{"formula": "gas-phase ion-pair formation e⁻ + NbCl4(NEtMe) → NbCl3(NEtMe)⁺ + Cl⁻ + e⁻", "xc": "r2SCAN-D4//ωB97X-D3(BJ)", "remark": "not checked against measurements", "thermochemical threshold Eth(0 K) [eV]": 6.42}